When the interstitial-substitutional B-Cl pair (Cl on the Cu site) in Cu [No. 225] (supercell of 108 sites, d_pair = 1.95 Å, no host neighbors in common, CN(B–Cu) = 5) is calculated with RPBE on rescaled r2SCAN geometries (remark: not checked against measurements; the lone B has another site of nearly the same energy), the binding energy (positive if they attract) is -0.243 eV.